First-principles data

| crystal | space group | functional | result |
|---|---|---|---|
| MgLi₂SiS₄ | I4̄2m | r2SCAN-L | volume 19.6 Å³ per atom |
| Co₄Ag₃ | R3̄m | SevenNet-l3i5 (machine-learned potential) | bulk modulus 154 GPa |